Simulation summary

crystal, space group, method, calculated bandgap [eV]
NaMo3S3, P63/m, r2SCAN, 0.00
hexagonal B1 Ca3 O3 Sb1, P6_3/mmc, HSE06, 2.91
Ga4ZrO8, C2/m, HSE06, 4.69
tetragonal Ge1 Rb2 Te4 Zn1, I-42m, HSE06+D3, 1.12
Mg14CdZnO16, P4/mmm, DD-RSH-CAM with spin-orbit coupling, 6.48
triclinic K2 O18 Te4 U3, P-1, HSE06, 3.57
Ag8Cd15Ga8SnS32, P1, HSEsol, 1.53
triclinic Ba1 O7 P2 Zn1, P-1, HSE06 with spin-orbit coupling, 6.59
monoclinic Ga2AlTe3 (gallium aluminum telluride), C2/m, HSE06, 1.72
AgBe7Sn8As16, I-4, r²SCANh, 0.00
tetragonal Ag2 Mg1 S4 Si1, I-4, HSE06, 2.94
CuAu-ordered GaAlAs2, P-4m2, HSE06, 1.82